* (110) ZnF2 with one additional ZnF2 unit, reaction Zn(hfac)2* → Zn(hfac)2(g) at the added Zn atom (originally bonded to 5 F), 1.65 nm² surface cell: ωB97M-V//r2SCAN+rVV10 (remark: not checked against measurements; a structure isn't fully relaxed) desorption energy of the etching product 2.59 eV
* formation of the OH⁺ fragment ion via e⁻ + As(OH) → As + OH⁺ + 2e⁻ in the gas phase: r2SCAN-D4//ωB97X-D3(BJ) (remark: not checked against measurements) 0 K thermochemical threshold energy 16.24 eV
* HfO2/SiO2 on Si(001) (model 2), Hf atom (bonded to 6 O at 1.96 to 2.19 Å; 1.2 Å into the amorphous HfO2 from the SiO2/HfO2 interface nearest the channel's lower face) in a stack: hybrid DFT (HSE06) (remark: one small model of the interface) ground-state IAO charge of Hf 1.59 e
* C (Fd-3m), substitutional fluorine, charge +2, spin 1/2, about C3v symmetry, nucleus: F with 1 C at 1.46 Å, part of the defect, 1.95 Å from the atom with the most spin: DD-PBE0 on HSE06 geometries Fermi contact hyperfine constant for ¹⁹F 3102 MHz, b(¹⁹F) in A∥ = a + 2b 11.1 MHz, Voronoi spin population of the atom 0.065 electrons
* SiH3OCH(CH2N(CH3)2)(CH3) adsorbate on the Ni-terminated δ-Ni2Si(100) slab (bulk lattice constants b < a < c): rev-vdW-DF2 (remark: this method missed its lab check; some starts fell apart, so it may be short-lived) binding energy to the surface (negative if bound) -3.09 eV, formation energy referenced to gas-phase CH4, NH3, H2O, SiH4 and H2 0.74 eV
* amorphous indium gallium zinc oxide with an atomic ratio of In:Ga:Zn = 5:1:6, Ga atom (bonded to 4 O; 3.15 Å from the defect) at interstitial H (charge -1; as H on metal; nearest metals In at 1.9 Å, Zn at 1.9 Å, Zn at 2.4 Å, In at 2.5 Å and Ga at 3.2 Å): DFT (r2SCAN) (remark: not checked against measurements; a learned potential made the glass; usually not the lowest form at this charge; without the cell's charged background, about 0.2 eV higher per unit of positive charge; with the core hole its sign may differ) initial-state Ga 1s binding energy relative to the average for gallium in the defect-free film -0.01 eV, initial-state Ga 1s core-level binding energy shift relative to the same atom in the defect-free structure -0.20 eV
* Lu-substituted ZnO (P63mc, Zn-site dopant fraction 2.78%, dopant concentration 1.2×10²¹ cm⁻³), neutral dopants on a regular lattice, r2SCAN cell of the dopant-free crystal, SOC off: HSE06 on r2SCAN geometries (remark: this method missed its lab check) ΔEBM (pristine host, rigid-band model, equal electron density) 1.320 eV, rigid-band electron optical effective mass of the undoped host at equal carrier density 0.447 mₑ, rigid-band unscreened plasma energy of the pristine host at equal electron density 1.90 eV
* wurtzite AlN with B on 4.17% of the cation sites, (0001) film at -1% biaxial strain, one quasi-random Al46B2N48 cell, single domain: DFT (LDA) (remark: not checked against measurements) piezoelectric constant e33 1.43 C/m², piezoelectric constant e31 -0.70 C/m², piezoelectric constant e15 -0.41 C/m², effective piezoelectric stress coefficient e31,f of a clamped film -1.11 C/m²
* Ni3Sn4 (C2/m), crystal structure from r²SCAN, cell edges b, c, a in order of increasing length: LAK + Boltzmann transport with a constant relaxation time (remark: the same calculation in r2SCAN missed its lab check on Hall coefficients for a constant mean free path; so anisotropic that a polycrystal's value can lie far from the mean) 295 K ordinary Hall coeff. (low field, avg. over directions, − for electrons, + for holes) 3.25 ×10⁻¹⁰ m³/C
* gas-phase dissociation TiCp(NMe2)3⁺ → Ti(NMe2)3 + Cp⁺: ωB97M-V//ωB97X-D3(BJ) (remark: not checked against measurements) energy change on dissociation at 0 K 5.04 eV
* the aqueous cleavage of the Si-Ge bond of SiH2(OH)-Ge(SiH3)3 (a cluster model of SiGe) by F⁻, 3 further explicit waters, etchant at 1 mol/L, associative path: LC-ωPBE-D3(BJ)/SMD//B3LYP-D4 (remark: this method missed its lab check; ωB97M-V's barriers for Ge and SiGe are far above those from measured etch rates) Gibbs free energy of activation ΔG‡ at 25 °C for the greatest climb from the reactants or any previously reached minimum 63.5 kJ/mol, log10 k (Eyring, per bond, k in s⁻¹, 25 °C, 1 M etchant) 1.7
* amorphous HfO2 with 6.7 OH per 100 Å² of surface, AsH3 adsorbed, 1.19 nm² supercell: transition-state theory on rev-vdW-DF2//r2SCAN+rVV10 (remark: not checked against measurements; one patch of a glass that a learned potential made) activation energy of non-dissociative desorption at 250 °C (Arrhenius) 0.31 eV, log10(k_des/s⁻¹) for molecular desorption at 150 °C 11.0, log10(k_des/s⁻¹) for molecular desorption at 250 °C 11.7, log10(k_des/s⁻¹) for molecular desorption at 350 °C 12.2, log10(k_des/s⁻¹) for molecular desorption at 450 °C 12.5
* aqueous cleavage of the Si-N bond of SiF3-N(SiH3)2 (a cluster model of silicon nitride) by NH2OH (by its O), 3 additional explicit water molecules, 1 M etchant, associative mechanism: ωB97M-V/C-PCM//B3LYP-D4 (remark: this method missed its lab check) Gibbs energy of the third reaction intermediate (adduct) minus the summed Gibbs energies of the individual reactants at 25 °C 20.5 kJ/mol, ΔG(TS4) vs. separated reactants (Si–N cleavage, 25 °C) 35.8 kJ/mol, ΔG(separated reactants → product complex) at 25 °C -26.1 kJ/mol
* reaction of SiCl4 with Si2H6 to form SiH3SiCl3 and SiH3Cl in the gas phase: ωB97M-V//ωB97X-D3(BJ) (remark: not checked against measurements) ΔH_rxn at 298 K -1.9 kJ/mol, Gibbs free energy of reaction at 100 °C and 1 bar -8.5 kJ/mol, Gibbs free energy of reaction at 200 °C and 1 bar -9.8 kJ/mol, Gibbs free energy of reaction at 300 °C and 1 bar -10.9 kJ/mol, Gibbs free energy of reaction at 400 °C and 1 bar -12.0 kJ/mol
* *MoO2(CH3)F + *H → *MoO2F + *CH4 on Mo(110): harmonic transition-state theory on optB88-vdW//rev-vdW-DF2 (remark: the same calculation in rev-vdW-DF2 missed its lab check on barriers; the saddle is only one stage's, and another may be higher; DFT didn't follow the whole path) log₁₀(k1/s⁻¹), forward step, per site with θ = 1 for each adsorbed reactant, T = 200 °C 5.9, log₁₀(k1/s⁻¹), forward step, per site with θ = 1 for each adsorbed reactant, T = 300 °C 7.3, log₁₀(k1/s⁻¹), forward step, per site with θ = 1 for each adsorbed reactant, T = 400 °C 8.3, log10 kb (s⁻¹ per site, unit coverages) at 300 °C 5.1
* F_O in a-InGaZnO4: HSE06 (relaxed in HSE06) (remark: a learned potential made the glass; not checked against measurements) site-to-site standard deviation of the oxygen vacancy filling energy (from ½F2, charge 0 → +1, EF at the conduction band minimum) 0.41 eV, site-to-site standard deviation of the oxygen vacancy filling energy (from ½F2, charge +2 → +1, EF at the conduction band minimum) 0.46 eV
* Ru_Mo point defect in suspended monolayer 2H-MoS2: hybrid DFT (HSE06) (remark: such values missed their lab check) ε(+1/0) − Ev 0.90 eV, Ec − ε(+1/0) 1.32 eV, (+1/0) transition level referenced to vacuum -5.47 eV, ε(0/-1) − Ev 2.12 eV, Ec − ε(0/-1) 0.10 eV, (0/-1) transition level referenced to vacuum -4.26 eV
* an O vacancy near the interface of Si4O5N2 on Si(001), 0.3 Å into the amorphous Si4O5N2 from interface 1, total charge 0, reaction: Si-Si + NH3 → Si-NH2 + H-Si: r2SCAN+rVV10 (remark: one path at one site in one model; an end point may not be fully relaxed; more than one step, with one saddle converged; not checked against measurements) energy of the transition state with respect to the neutral site plus free NH3 1.58 eV
* amorphous SiO2 network, reaction Si-O + HCl → Si-Cl + H-O of one molecule with one Si-O bond, single 1.63 Å bond picked for low TS energy, attacked Si 4-fold coordinated by O, leaving O 2-fold coordinated by Si, bond angle at that O 122°: PBE0-D3(BJ) on r2SCAN+rVV10 geometries (remark: a learned potential made the glass; the highest of 2 saddles) calculated transition-state band gap at Γ 6.94 eV
* gadolinium-doped wurtzite Al0.75Sc0.25N (12.5% of cation sites), 0 GPa, Al30Sc12Gd6N48 quasirandom supercell, single configuration: hybrid DFT (HSE06) stiffened longitudinal acoustic velocity along c 7.79 km s⁻¹
* wurtzite AlN with Ca on 4.17% of the cation sites and Si on 4.17% of the cation sites, stress-free, one quasi-random Al44Ca2Si2N48 cell, uniform polarization reversal through the layered hexagonal structure: r2SCAN+rVV10 V‡ per cation site 19.93 Å^3, saddle-point c/a ratio 1.293, calculated energy band gap (at the transition state) 3.56 eV
* gaseous TiCl3(hfac), hfac: hexafluoroacetylacetonato: PBE0-D3(BJ) total dipole moment 3.30 D, HOMO energy, E_HOMO -8.82 eV, calculated H-L gap 4.82 eV, vibrational zero-point energy 189.3 kJ/mol, S°(298 K) 581 J/(mol K), harmonic ν̃ of the most intense IR band 1248 1/cm
* Pca2₁ ZrO2 with 12.5% Ti on the cation sites, film orientation (111), biaxial strain -2%, alloy model: one Zr28Ti4O64 SQS, domain state: single, tensor axes: 1 = long axis, 3 = P direction from the fluorite reference: DFT-PBEsol (remark: not checked against measurements) stiffness matrix element C44 79 GPa, stiffness matrix element C55 88 GPa, stiffness matrix element C66 124 GPa
* pristine Ru(0001), reaction Ru(chd)(CO)3 → Ru(chd)(CO)2* + CO* (Ru(chd)(CO)3 = tricarbonyl(1,3-cyclohexadiene)ruthenium) at a full inhibitor layer of aniline (bound by aniline → C6H6N* + ½ H2; 1.9 per nm²), less one molecule per cell,, 1.57 nm² supercell: r2SCAN+rVV10 (remark: not checked against measurements) apparent barrier (transition state vs. separated reactants) -4.44 eV, activation energy from the adsorbed state 0.05 eV, change in transition-state energy on inhibition, inhibited minus uninhibited, most favourable site on each surface -0.37 eV, final-state energy with products adsorbed, relative to reactants at infinite separation -4.88 eV